Calculated properties

| Crystal | Case | Method | Remark | ¹⁷O NMR quadrupolar coupling parameter C_Q [MHz] | Asymmetry ηQ of the quadrupole coupling tensor |
|---|---|---|---|---|---|
| non-crystalline In–Ga–Zn oxide with [In]:[Ga]:[Zn] = 2:1:3 | O atom (bonded to 2 In and 2 Zn; 3.18 Å from the defect) at an O vacancy holding one H (charge +1; as H on metal; the missing O was bonded to 3 In and 1 Zn; nearest metals In at 2.0 Å, In at 2.1 Å, Zn at 2.5 Å, In at 2.6 Å and Zn at 3.2 Å) | r²SCAN | such values missed their lab check; a learned potential made the glass | -3.29 | 0.68 |